1. the product complex of the gas-phase ligand exchange RhCl(PF3)2 + Zn(C2H5)2 → Rh(C2H5)(PF3)2 + Zn(C2H5)Cl, singlet: ωB97X-D3(BJ) S_rel (298 K, 1 bar, separated reactants as zero) -179.8 J/(mol K), r(Rh–Zn) for the extra bond linking the two reactants 2.47 angstrom, MBO of the extra Rh–Zn bond between the two reactants 0.33, q_Hirshfeld (first reactant fragment) -0.10 e
2. the reactant complex of the gas-phase insertion Nb(CH3)3Cl2 + SiH2 → Nb(SiH2Cl)(CH3)3Cl, singlet: ωB97X-D3(BJ) S_rel (298 K, 1 bar, separated reactants as zero) -161.3 J/(mol K), r(Nb–H) for the extra bond linking the two reactants 1.96 angstrom, MBO of the extra Nb–H bond between the two reactants 0.38, q_Hirshfeld (first reactant fragment) 0.10 e
3. reactant complex of the gas-phase ligand exchange Ru(EtCp)(dmpd) + Al(CH3)3 → Ru(dmpd)(CH3) + Al(EtCp)(CH3)2, singlet; dmpd: 2,4-dimethylpentadienyl: ωB97X-D3(BJ) S_rel (298 K, 1 bar, separated reactants as zero) -200.0 J/(mol K), r(Ru–Al) for the extra bond linking the two reactants 2.89 angstrom, MBO of the extra Ru–Al bond between the two reactants 0.13, q_Hirshfeld (first reactant fragment) 0.37 e
4. initial complex of CuCl with SiH2Cl2 on the gas-phase ligand-exchange pathway to CuH + SiHCl3, multiplicity = 1: ωB97X-D3(BJ) S_rel (298 K, 1 bar, separated reactants as zero) -134.3 J/(mol K), r(Cu–Cl) for the extra bond linking the two reactants 2.21 angstrom, MBO of the extra Cu–Cl bond between the two reactants 0.50, q_Hirshfeld (first reactant fragment) -0.16 e